α-Al<sub>2</sub>O<sub>3</sub> (R-3c, No. 167), aluminum vacancy (V<sub>Al</sub>), charge -1, spin 1, about C1 symmetry, nucleus: Al with 6 O at 1.83 to 1.99 Å, 1.93 Å from the atom with the most spin by r²SCAN on HSE06 geometries → ²⁷Al quadrupolar coupling constant 3.01 MHz, spin-up minus spin-down electron count in the atom's Voronoi cell -0.005 electrons
wurtzite AlN (P6<sub>3</sub>mc, No. 186), oxygen-hydrogen pair (O<sub>N</sub>–H<sub>i</sub>), charge +1, spin 1/2, about Cs symmetry, nucleus: Al with 3 N at 1.87 to 1.89 Å, 1 H at 1.96 Å and 1 O at 1.98 Å, 1.96 Å from the atom with the most spin, mean of 2 alike by DD-PBE0 on HSE06 geometries (remark: this charge is never the stable one) → ²⁷Al quadrupolar coupling constant 13.7 MHz, spin-up minus spin-down electron count in the atom's Voronoi cell 0.005 electrons